Calculations on the Al-S pair (Al on Cu's site and S on Cu's site) in cubic Cu (copper) (Fm-3m, #225) (108-site supercell, 3.72 Å apart, on lattice sites 3.57 Å apart, sharing 4 host neighbours) with RPBE on rescaled r2SCAN geometries (remark: the same calculation in r2SCAN missed its lab check on indium's pairs in Cu and Ag) yield a binding energy (positive if they attract) of 0.010 eV. With PBE0-D3(BJ)//ωB97X-D3(BJ), we obtain for the gas-phase dissociative electron attachment e⁻ + SiCl2(NCMe) → SiCl2⁻ + MeCN (NCMe: acetonitrile) (remark: not checked against measurements) a thermochemical threshold energy at 0 K of -0.79 eV. Calculations on GaSe monolayer, free-standing, with one top-side Se point vacancy and one Ga atom (where it lands from above, in a periodic sheet of 63 atoms) with HSE06+rVV10 on r2SCAN+rVV10 geometries yield a highest filled level relative to the vacuum (on the atom's side) of -5.35 eV and a lowest empty level relative to the vacuum (on the atom's side) of -4.30 eV. With r2SCAN-D4//ωB97X-D3(BJ), we obtain for the vapor-phase elimination of atomic Cl from MoSCl4 to give MoSCl3 (remark: not checked against measurements) a bond dissociation energy at 0 K of 2.41 eV. With LAK on r2SCAN geometries, we obtain for an O atom (bonded to 1 In, 1 Ga and 1 Zn at 1.86 to 2.05 Å) in InGaZnO4 in a low-density amorphous state at 4.75 g/cm³ (defect-free, quenched sample 5) (remark: such values missed their lab check; a learned potential made the glass) a quadrupole coupling C_Q of ¹⁷O of 4.96 MHz. Calculations on the reaction C5H13O3Si* + H* → C5H14O3Si at a full inhibitor layer of trimethoxy(propyl)silane (bound by Si(nPr)(OMe)3 + H* → SiC5H13O2* + CH4O; 2.5 per nm²) on amorphous HfO2 with 6.7 OH per nm² (1.19 nm² cell) with transition-state theory on ωB97M-V//r2SCAN+rVV10 (remark: r2SCAN+rVV10 missed its lab check on layers' densities and losses; a higher saddle may lie on the way; one patch of a glass that a learned potential made; the loss may only thin the layer) yield a log10 of the net rate per site in s⁻¹, ignoring competing reactions (150 °C) of -5.2, a log10 of the net rate per site in s⁻¹, ignoring competing reactions (250 °C) of 0.0, a log10 of the net rate per site in s⁻¹, ignoring competing reactions (350 °C) of 3.4 and a log10 of the net rate per site in s⁻¹, ignoring competing reactions (450 °C) of 5.6. With PBE0-D3(BJ)//ωB97X-D3(BJ), we obtain for the gas-phase dissociative ionization e⁻ + CF3CF=CHF → CF3CFCH⁺ (rearranged) + F + 2 e⁻ (parent molecule: (Z)-1,2,3,3,3-pentafluoropropene) a thermochemical threshold energy at 0 K of 12.85 eV. With r2SCAN+rVV10//rev-vdW-DF2, we obtain for the reaction Ru(CH3)(Cp)* → Ru(Cp)* + CH3* on Ru(0001) (remark: the same calculation in rev-vdW-DF2 missed its lab check; no saddle, as the path falls straight to the products) an energy of the proposed path's top above the adsorbed reactant of 0.34 eV.